Computed values

r²SCAN+U gives CaMg<sub>9</sub>O<sub>15</sub>V<sub>5</sub> (Cm, monoclinic) a shear modulus of 119 GPa and a Young modulus of 289 GPa. PBEsol predicts that As<sub>4</sub>Sb<sub>2</sub>Sn<sub>2</sub>Sr (P-3m1, trigonal) has a shear modulus of 34 GPa and a Young modulus of 84 GPa. r2SCAN gives CsInO<sub>2</sub> (I-42d, tetragonal) a shear modulus of 17.8 GPa and a Young modulus of 47.7 GPa. r2SCAN predicts that CoNi<sub>4</sub>Zr (P6<sub>3</sub>mc, hexagonal) has a shear modulus of 87 GPa and a Young modulus of 227 GPa. r2SCAN predicts that Hf<sub>3</sub>MgN<sub>5</sub>Na (Cm, monoclinic) has a shear modulus of 145 GPa and a Young modulus of 347 GPa. r²SCAN+U predicts that MnO<sub>5</sub>V<sub>4</sub> (P6<sub>3</sub>/mmc, hexagonal) has a shear modulus of 91 GPa and a Young modulus of 234 GPa. r²SCAN+U gives Mg<sub>2</sub>Mo<sub>3</sub>Na<sub>3</sub>O<sub>8</sub> (I2<sub>1</sub>3, cubic) a shear modulus of 83 GPa and a Young modulus of 206 GPa. r2SCAN gives AlNbTi<sub>4</sub> (Cmmm, orthorhombic) a shear modulus of 57.1 GPa and a Young modulus of 149 GPa. r2SCAN predicts that CGaTiV (P-3m1, trigonal) has a shear modulus of 129 GPa and a Young modulus of 309 GPa. r2SCAN predicts that thiospinel Co<sub>2</sub>S<sub>4</sub>Zn has a shear modulus of 62.9 GPa and a Young modulus of 160 GPa. PBEsol predicts that AgC<sub>12</sub>La<sub>20</sub>Mn<sub>8</sub>Sb<sub>7</sub> (Fm-3m, cubic) has a shear modulus of 42 GPa and a Young modulus of 105 GPa. r2SCAN predicts that Li4CoFeS4 (Pm) has a shear modulus of 16 GPa and a Young modulus of 41 GPa. r2SCAN predicts that Na2CoSn5 (I-42d) has a shear modulus of 21 GPa and a Young modulus of 54 GPa. r2SCAN predicts that Co4ZnGa3 (Im-3m) has a shear modulus of 96 GPa and a Young modulus of 241 GPa. r2SCAN predicts that AsPdV (P-62m, hexagonal) has a shear modulus of 50 GPa and a Young modulus of 134 GPa. r²SCAN+U predicts that FeO<sub>5</sub>SrV (C2/c, monoclinic) has a shear modulus of 32 GPa and a Young modulus of 86 GPa.